First-principles data

Task: estimate the r2SCAN+SOC result for V(La)[0] (next to 2 P, 1 Sb and 3 Te) in La8SbP3Te4 (#166) (32 atoms per supercell).
Answer: mean density of states in a window of roughly ±0.4 eV centred on EF 0.363 states/eV per atom

Q: What does DFT-HSE06 give for Al(Ge) (site 1 of 3) in RhGe4 (#152) (1-in-24 replacement)?
A: The ΔE_sub is -0.65 eV.

Task: estimate the r2SCAN+SOC result for P(Te) (site 1 of 4) in Cd3STe2 (#1) (1-in-8 replacement) (remark: doubtful: it includes the strain energy of another functional's geometry).
Answer: ΔE_sub 1.49 eV

Q: What does DFT-HSE06 give for the Cu2InAlS2Se2(100) surface (#5) (8.3 Å thick layer)?
A: The IP is 5.38 eV.

Task: estimate the DFT-r2SCAN result for Os(Fe) in SrRuFeO6 (#149) (1-in-6 replacement) (remark: doubtful: a reported test of magnetic order or of stability may not show what is said of it).
Answer: total spin moment per cell 32 Bohr magnetons

Q: What does DFT-r2SCAN give for a neutral Ga interstitial in AgGa7 (Fm-3m) (32-atom cell)?
A: The mean density of states in a window of roughly ±0.4 eV centred on EF is 0.355 states/eV per atom.

Task: estimate the DFT (LDA) result for the TlPtAsO6(11-20) surface (#149) (10.2 Å thick layer) (remark: doubtful: it includes the strain energy of another functional's geometry).
Answer: γ_surf 1.65 J/m^2

Task: estimate the MS0 result for Y(Au) in AuIn2 (#225) (1-in-8 replacement).
Answer: ΔE_sub 1.72 eV

Q: What does BEEF-vdW give for the (010) surface of Ta3Mo (P21/m) (4.6 Å film)?
A: The vacuum work function is 4.77 eV.

Q: What does DFT-PBEsol give for the Mg2GeSe4(101) surface (#121) (10.5 Å thick layer)?
A: The IP is 6.14 eV.

Q: What does optPBE-vdW give for In(Pd) in PtPdNi6 (#123) (1-in-4 replacement)?
A: The mean density of states in a window of roughly ±0.4 eV centred on EF is 1.507 states/eV per atom, the spin polarization P close to the Fermi level is -51.05 %, the total spin moment per cell is 16.13 Bohr magnetons and the max. atomic spin moment ms is 0.661 Bohr magnetons.

Q: What does DFT-PBEsol give for CaScSe2 (#166)?
A: The C13 is 48.48 GPa, the C33 is 113.6 GPa, the C44 is 59.98 GPa, the Poisson's ratio (Hill) is 0.236, the vL (polycrystal) is 5.300 km s⁻¹ and the S-wave velocity of the polycrystalline material is 3.117 km s⁻¹.

Q: What does DFT-HSE06 give for the (0001) surface of hexagonal LaH3O3 (P63/m) (3.8 Å film)?
A: The IP is 6.95 eV.

Q: What does mBEEF give for the FrK2As(110) surface (#225) (11.7 Å thick layer)?
A: The IP is 2.39 eV.

Task: estimate the OFR2 result for Zr2PdAl (#123) (remark: doubtful).
Answer: mean magnitude of the group velocity on the Fermi surface 3.224 10⁵ m/s

Q: What does optB86b-vdW+U give for SnZnSeTe (P63mc) (remark: doubtful)?
A: The electron band mass is 0.48 mₑ.